Calculated properties

Crystal  System  Functional  Remark  Thermodynamically stable charge state for all Fermi levels in the gap of amorphous InGaZnO4 [e]
C_O with added H near the a-Al2O3/a-InGaZnO4 interface  depth in a-InGaZnO4 = 6.3 Å, relative to interface 2  HISS  one site in one model; shallow levels aren't counted; the passivant doesn't stay bonded at the defect; the defect moves or rebonds away from this site; its depth differs with its charge  7